First-principles data

Sr3AsN (Pnma) / GGA-PBE / density: 4.36 g/cm³ / energy above competing phases: -77 meV/atom / cohesive energy: 3.52 eV/atom
ScBC3 (Pbam) / GGA-PBE / density: 3.42 g/cm³ / energy above competing phases: 88 meV/atom / cohesive energy: 7.07 eV/atom / states at Fermi level: 0.18 per eV per atom
lead tetrafluoride (PbF4) (I4/mmm) / r²SCAN / density: 6.40 g/cm³ / energy above competing phases: -190 meV/atom / cohesive energy: 3.31 eV/atom; vs measured: density = 6.7 g/cm³ (293 K), cohesive energy = 3.02 eV per atom (heats of formation)
BaSrPb (F-43m) / r²SCAN / density: 5.04 g/cm³ / energy above competing phases: 70 meV/atom / cohesive energy: 2.90 eV/atom
LiNi3FeO5 (Cm) / r2SCAN+U / density: 5.83 g/cm³ / energy above competing phases: 10 meV/atom
sulvanite copper niobium selenide / r²SCAN / density: 5.48 g/cm³ / energy above competing phases: -94 meV/atom / cohesive energy: 4.14 eV/atom
Ba3Pb5 (Cmcm) / GGA-PBE / density: 7.92 g/cm³ / energy above competing phases: -17 meV/atom / cohesive energy: 3.07 eV/atom / states at Fermi level: 0.55 per eV per atom; vs measured: density = 8.39 g/cm³ (Pu3Pd5 type, X-ray diffraction)
LaSn2 (P6/mmm) / GGA-PBE / density: 6.79 g/cm³ / energy above competing phases: 158 meV/atom / cohesive energy: 4.05 eV/atom / states at Fermi level: 0.69 per eV per atom